Calculated properties

Al0.67Sc0.33N (wurtzite), Mg content 4.17% and Si content 4.17% of cation sites, stress-free, one quasi-random Al28Sc16Si2Mg2N48 cell by LDA (remark: the same calculation in HSE06 missed its lab check) → calculated energy gap (counting any defect levels) 3.00 eV
cation-codoped polar orthorhombic Hf0.5Zr0.5O2 containing Ga (12.5% of cation sites) and Ta (12.5% of cation sites), stress-free, one quasi-random Hf12Zr12Ga4Ta4O64 cell by LDA (remark: not checked against measurements) → calculated energy gap (counting any defect levels) 3.50 eV
barium-doped ZrO2 in the polar Pca2_1 phase, Ba on 3.12% of cation sites with compensating V_O on 1.56% of O sites, (111) film at -2% biaxial strain, one quasi-random Zr31BaO63 cell, uniform polarization reversal with the polar and spacer layers swapping roles by HSE06 on r2SCAN+rVV10 geometries → calculated energy gap (at the transition state) 5.29 eV
Sr2TiO4 member of the Ruddlesden-Popper homologous series, (001) film at +1% biaxial strain, space group I4/mmm by HSE06 on r2SCAN+rVV10 geometries (remark: not checked against measurements) → calculated energy gap 3.49 eV
Al0.67Sc0.33N in the flat-layer P6_3/mmc-type hexagonal structure (planarity imposed), 50% of cation sites occupied by Ga, stress-free, one quasi-random Ga24Sc16Al8N48 cell by HSE06 on r2SCAN+rVV10 geometries (remark: this method missed its lab check) → calculated energy gap (counting any defect levels) 3.04 eV
Si-doped monoclinic HfO2 (P21/c) with 6.25% of cation sites substituted, clamped to the polar phase's (001) plane at +1% biaxial strain, in its own lowest orientation, one quasi-random Hf30Si2O64 cell by HSE06 on r2SCAN+rVV10 geometries (remark: not checked against measurements) → calculated energy gap (counting any defect levels) 5.93 eV
AlN (wurtzite), Mg content 12.5% and Mo content 4.17% of cation sites, stress-free, one quasi-random Al40Mg6Mo2N48 cell, uniform polarization reversal through the layered hexagonal structure by HSE06 on r2SCAN+rVV10 geometries → calculated energy gap (at the transition state) 1.38 eV
a 4-layer stack of WSi2N4 in AbBcBbA BcCaCcB CaAbAaC AbBcBbA stacking, sites lettered from the bottom, anions in capitals by HSE06 on r2SCAN+rVV10 geometries (remark: not checked against measurements) → calculated energy gap 2.34 eV